Calculated properties

According to PBE0-D3(BJ), gaseous Se(iBu)Cl has a dipole moment of the molecule, μ of 2.36 D, an E<sub>HOMO</sub> of -6.47 eV, a calculated H-L gap of 4.58 eV, a zero-point energy (ZPE) of 324.5 kJ mol⁻¹, a standard molar entropy at 298 K of 388 J/(mol K) and a harmonic ν̃ of the most intense IR band of 3038 cm-1.

At the harmonic transition-state theory on rev-vdW-DF2 level, the reaction CH3NH* → CH2NH* + H* on Ru/Si-terminated CsCl-type RuSi(110) (remark: this method missed its lab check on barriers) shows a base-10 logarithm of the forward reaction rate constant in s⁻¹ at 200 °C of 4.2, a base-10 logarithm of the forward reaction rate constant in s⁻¹ at 300 °C of 5.6, a base-10 logarithm of the forward reaction rate constant in s⁻¹ at 400 °C of 6.6 and a log10 of the backward rate constant in site⁻¹ s⁻¹ at 300 °C and unit coverages of 8.1.